Computed values

When the (100) surface of Au2Zn3 (Fdd2) (4.6 Å film) is calculated with hybrid DFT (HSE06) (remark: doubtful: it includes the strain energy of another functional's geometry), the γ$_{surf}$ is 0.67 J m⁻².
When Tl substituting for Hg in AgHg2GaTe4 (I-42m) (1 in 8) is calculated with hybrid DFT (HSE06) (remark: doubtful: it includes the strain energy of another functional's geometry), the substitution energy is 0.74 eV.
We ran DFT-PBEsol on the (010) surface of YSc2Hf3N6 (C2/m) (14.4 Å film) and found that its γ$_{surf}$ is 3.14 J m⁻².
When a neutral Mo vacancy in ordered W$_{0.5}$Mo$_{0.5}$Al (P4mm, No. 99) (32-atom cell, chemical potentials of the pure elements) is calculated with r²SCAN+SOC, the defect formation enthalpy ΔH$_f$ is 3.20 eV.
We ran optB88-vdW on the (111) surface of AuAg3In8 (Pm-3m) (3.8 Å film) (remark: doubtful: it includes the strain energy of another functional's geometry) and found that its γ$_{surf}$ is 0.61 J m⁻².
When the (1 1 0) surface of AgCu$_7$ intermetallic (P4/mmm, No. 123) (film thickness 3.7 Å) is calculated with DFT (r2SCAN), the γ$_{surf}$ is 1.56 J m⁻².
We ran DFT (r2SCAN) on the (10$\bar{1}$1) surface of VCo$_6$Ge$_6$ (vanadium cobalt germanide) (P6/mmm, No. 191) (film thickness 11.2 Å) (remark: doubtful) and found that its work function is 4.86 eV.
We ran DFT-PBEsol on a substitutional Se impurity at the P site in CdSnPAs (P1, No. 1) (sublattice concentration 1/10) (remark: doubtful) and found that its substitution energy is -0.12 eV.
When the (1 0 0) surface of TiGeO$_4$ (I$\bar{4}$m2, No. 119) (film thickness 5.6 Å) is calculated with DFT-PBEsol, the VBM depth below vacuum is 6.78 eV.
We ran WC on CoGaGe (cobalt gallium germanide) (F$\bar{4}$3m, No. 216) and found that its DOS within ~0.2 eV of E$_F$ is 0.650 states/eV per atom and its average Fermi velocity is 5.879 10⁵ m/s.
When Y$_4$SbBi$_3$ (P2/c, No. 13) is calculated with DFT (r2SCAN), the lattice parameter a is 7.709 Å, the lattice constant b is 8.901 Å and the c is 7.708 Å.
We ran r²SCAN+D3(BJ)-ATM on a substitutional O impurity at the F site in YSeF (P4/nmm, No. 129) (sublattice concentration 1/16) and found that its substitution energy is 1.76 eV.
We ran evGW0@PBEsol on K$_2$AgBr$_5$ (potassium silver bromide) (I4mm, No. 107) and found that its calculated band gap is 1.02 eV.
When a substitutional Lu impurity at the Ba site in BaTiO$_3$ (barium titanium oxide) (Amm2, No. 38) (sublattice concentration 1/8) is calculated with r²SCAN+SOC (remark: doubtful: it includes the strain energy of another functional's geometry), the substitution energy is 0.44 eV.
We ran HSE06+D3(BJ) on a freestanding sheet of TaWReS$_6$ (tantalum tungsten rhenium sulfide) (Cm, No. 8) (1 monolayer) and found that its electron affinity is 4.29 eV.
When a substitutional La impurity at the Sc site (next to 8 Mg and 6 Sc) in CaMg$_5$Sc$_4$ intermetallic (P4/mmm, No. 123) (sublattice concentration 1/16) is calculated with DFT (r2SCAN), the substitution energy is 0.16 eV.